PBE run on hafnium, (11-20)-oriented slab, about 10 Å thick, with Nb for the outermost Hf finished: mean distance to the nearest neighbour = 2.882 Å, height between the outermost atoms = 7.222 Å, distance from a replaced site to the nearest atom of the rest of the film = 2.821 Å
PBEsol run on tetragonal Al5Cd2(100) surface (I4/mmm), 5.9 Å film finished: mean distance to the nearest neighbour = 2.757 Å, distance between the film's outermost nuclei = 4.620 Å, shortest distance between two atoms = 2.656 Å
PBE run on rhombohedral SnMgAs2(11-20) surface (R3m), 6.4 Å film finished: mean distance to the nearest neighbour = 2.579 Å, distance between the film's outermost nuclei = 4.998 Å, shortest distance between two atoms = 2.520 Å
r²SCAN run on hexagonal aluminum monoxycarbide(11-20) surface (P-6m2), 3.5 Å film finished: mean distance to the nearest neighbour = 1.890 Å, distance between the film's outermost nuclei = 2.361 Å, shortest distance between two atoms = 1.855 Å
PBE run on potassium metal, (0001)-oriented slab, about 8 Å thick, with Cs for the outermost K finished: mean distance to the nearest neighbour = 4.675 Å, height between the outermost atoms = 4.703 Å
PBE run on monoclinic Ga5AlP6(010) surface (Cm), 11.7 Å film finished: mean distance to the nearest neighbour = 2.361 Å, distance between the film's outermost nuclei = 10.14 Å, shortest distance between two atoms = 2.341 Å
PBE run on niobium metal(110) surface, 14.0 Å film finished: mean distance to the nearest neighbour = 2.803 Å, distance between the film's outermost nuclei = 11.49 Å, shortest distance between two atoms = 2.780 Å
rev-vdW-DF2 run on trigonal Sc2Ge2S5 (P-3m1), two-dimensional (2D) nanosheet, 1 layer finished: mean distance to the nearest neighbour = 2.597 Å, height between the outermost atoms = 12.14 Å, lattice constant a = 3.763 Å
PBEsol run on monoclinic ZnHgCd3Te5(010) surface (Cm), 9.1 Å film finished: mean distance to the nearest neighbour = 2.701 Å, distance between the film's outermost nuclei = 7.384 Å, shortest distance between two atoms = 2.578 Å
PBE run on ZrSn2 (Fddd), (010) surface, 7.3 Å film finished: mean distance to the nearest neighbour = 2.966 Å, distance between the film's outermost nuclei = 6.219 Å, shortest distance between two atoms = 2.893 Å
PBEsol run on rhombohedral ZnHgS2(11-20) surface (R3m), 7.9 Å film finished: mean distance to the nearest neighbour = 2.333 Å, distance between the film's outermost nuclei = 6.686 Å, shortest distance between two atoms = 2.261 Å
LDA run on rhombohedral MnW3(0001) surface (R-3m), 4.5 Å film finished: mean distance to the nearest neighbour = 2.413 Å, distance between the film's outermost nuclei = 3.102 Å, shortest distance between two atoms = 2.265 Å
PBE run on PbSnBi2 (P3m1), (11-20) surface, 5.1 Å film finished: mean distance to the nearest neighbour = 3.005 Å, distance between the film's outermost nuclei = 3.358 Å, shortest distance between two atoms = 2.938 Å
PBEsol run on rhombohedral Sn4As3(10-11) surface (R-3m), 3.5 Å film finished: mean distance to the nearest neighbour = 2.672 Å, distance between the film's outermost nuclei = 2.664 Å, shortest distance between two atoms = 2.642 Å
PBE run on monoclinic GeSiO4 (C2) (remark: doubtful) finished: mean distance to the nearest neighbour = 1.696 Å, mean distance from Ge to its 4 nearest neighbours = 1.778 Å
PBE+D3(BJ) run on InGaSe2 (R3m), sheet, 3 layers finished: mean distance to the nearest neighbour = 2.572 Å, height between the outermost atoms = 21.45 Å, mean spacing of the layers = 8.163 Å
PBEsol run on wurtzite magnesium telluride(11-20) surface, 6.8 Å film finished: mean distance to the nearest neighbour = 2.739 Å, distance between the film's outermost nuclei = 4.907 Å, shortest distance between two atoms = 2.717 Å
PBEsol run on In4P2AsSb (Cm), (010) surface, 10.7 Å film finished: mean distance to the nearest neighbour = 2.580 Å, distance between the film's outermost nuclei = 9.678 Å, shortest distance between two atoms = 2.511 Å
PBEsol run on cubic iron(111) surface (Fm-3m), 9.8 Å film (remark: doubtful) finished: mean distance to the nearest neighbour = 2.349 Å, distance between the film's outermost nuclei = 7.727 Å, shortest distance between two atoms = 2.335 Å
PBE run on LiCa4GaAs4 (Cm), (010) surface, 8.5 Å film finished: mean distance to the nearest neighbour = 2.643 Å, distance between the film's outermost nuclei = 6.872 Å, shortest distance between two atoms = 2.367 Å
PBEsol run on FeSi, (001) film, about 9 Å thick, with Ru for the outermost Fe finished: mean distance to the nearest neighbour = 2.292 Å, height between the outermost atoms = 7.673 Å, distance from a replaced site to the nearest atom of the rest of the film = 2.354 Å
PBEsol run on ZnTe (F-43m), (110) surface, 10.7 Å film finished: mean distance to the nearest neighbour = 2.591 Å, distance between the film's outermost nuclei = 8.952 Å, shortest distance between two atoms = 2.569 Å
PBEsol run on cubic CuGa2(110) surface (Fm-3m), 10.2 Å film finished: mean distance to the nearest neighbour = 2.488 Å, distance between the film's outermost nuclei = 8.165 Å, shortest distance between two atoms = 2.471 Å
PBEsol run on Be3ZnS2Se2 (R3m), (11-20) surface, 9.0 Å film finished: mean distance to the nearest neighbour = 2.133 Å, distance between the film's outermost nuclei = 8.302 Å, shortest distance between two atoms = 2.006 Å